DFT results

At the LDA (VWN) level, CdSn2Se2Te in C2, No. 5 (ordering with C2 symmetry, 50% of pairs unlike) (remark: doubtful: it includes the strain energy of another functional's geometry) shows a total energy with respect to the Imm2-ordered phase of -1.201 meV/atom.

At the DFT (PBE) level, CdMn2ZnTe4 in R3m, No. 160 (+0.8% axial strain in the [11-20] direction) shows an average lateral strain of -0.268 %.

At the DFT-LDA level, InGa3N3As in Cm, No. 8 shows an electronic density of states near the Fermi level (within about 0.2 eV) of 0.075 states/eV per atom, a G_VRH of 59.12 GPa, a Hill-averaged Young's modulus of 154.1 GPa, a νH of 0.303, a calculated Vickers hardness (empirical relation) of 8.927 GPa and a polycrystalline P-wave velocity of 5.784 km s⁻¹.

At the Stillinger-Weber (force field) level, an atomically thin sheet of ordered W0.5Mo0.5Se2 (remark: without LO-TO splitting) shows an ω_max(Γ) of 392 1/cm.

According to DFT (PBEsol), potassium hexafluorocobaltate(III) in Fm-3m, No. 225 has an a-axis lattice constant of 8.726 Å, a crystal density of 2.901 g/cm3, a mean nearest-neighbor separation of 2.203 Å, a minimum distance from Co to its nearest neighbors of 1.912 Å and a first-shell Co bond distance (max.) of 1.912 Å. Measurements on K3CoF6 (Fm-3m) find a = 8.55 Å (cubic) and a density of 3.11 g/cm³ (cubic).

According to DFT (PBEsol), Ti2CuAl in Pmmm, No. 47 has an enthalpy of formation of -0.2 eV per atom.

According to MACE-MPA-0 (machine-learned potential), CuPt-ordered GaAs0.5Sb0.5 in R3m, No. 160 (-1.5% axial strain in the [0001] direction) has a volume per atom of 27 Å³ per atom.

At the GFN1-xTB (tight binding) level, white tin (tin) shows a minimum optical phonon frequency ω_min at the Γ point (imaginary modes negative) of -55.59 1/cm.